Q: What does r2SCAN+rVV10 give for the reaction AlCl3 → AlCl2* + Cl* at a full inhibitor layer of butanethiol (bound by BuSH → C4H9S* + ½ H2; 6.1 per nm²) on clean (110) surface of tungsten (supercell area of 1.48 nm²) (remark: the inhibitors move aside, over an unknown barrier)?
A: The Al–Cl distance of the forming or breaking bond in the activated complex is 2.54 Å, the Al–W distance of the forming or breaking bond in the activated complex is 2.69 Å and the Cl–W distance of the forming or breaking bond in the activated complex is 2.56 Å.